First-principles data

CCHC(C)CHCHCC* on O-precovered Ru(0001), 3.9 O nm⁻², 1.02 nm² cell / RPBE//rev-vdW-DF2 (remark: the same calculation in rev-vdW-DF2 missed its lab check on clean surfaces; the layer rearranges into a higher form than its reference, and a lower one may exist) / formation energy (against CH4(g) and H2(g)): 12.28 eV / change in adsorption energy from the clean surface (positive if weaker): 1.17 eV
single F-for-O substitution in amorphous-phase InGaZnO₄, at an O site originally bonded to Zn at 1.97 Å, Ga at 2.01 Å, In at 2.11 Å, In at 2.54 Å, Fermi level at the conduction band minimum, against ½F2 and ½O2 / HSE06 (relaxed in HSE06) (remark: a learned potential made the glass; not checked against measurements; one site in one model; includes a lasting rearrangement of the glass; a lower form of another sort isn't counted) / formation energy (charge -1): 0.47 eV